DFT results

BeZnSi2C2S2, two-dimensional crystal | r²SCAN+D3(BJ) | theoretical energy band gap 0.00 eV
MgCdZnO3 in Cm, (010) surface, 6.6 Å film | HSE06@PBE | theoretical energy band gap 3.02 eV
CdZn2SSe2 in No. 8 | HSE06+D3(BJ) | theoretical energy band gap 2.03 eV
manganese monoantimonide (10-10) in No. 194, 3.4 Å film | PBEsol | theoretical energy band gap 0.00 eV